Simulation summary

| Compound | Case | Method | Remark | Smallest-magnitude principal value of the ²⁹Si hyperfine tensor [MHz] | ²⁹Si hyperfine parameter A2 (principal values ordered by magnitude) [MHz] | Largest-magnitude principal component of A(²⁹Si) [MHz] |
|---|---|---|---|---|---|---|
| Si (elemental silicon) | point defect Cr_Si, charge -1, spin 3/2, about C3v symmetry, nucleus: Si with 4 Si at 2.34 to 2.36 Å, 5.86 Å from the atom with the most spin, mean of 3 alike | HSE06 hybrid DFT | the isotropic part lacks core polarization | -2.74 | -2.79 | -3.53 |